According to PET-OMAD-S (machine-learned potential), BeZn2S3 (P3m1) has an elastic constant C44 of 34.79 GPa, a Poisson's ratio (Hill average) of 0.292, a longitudinal speed of sound in a polycrystal of 5.981 km/s, a transverse speed of sound in a polycrystal of 3.243 km/s and an elastic Debye temperature of 414.7 K.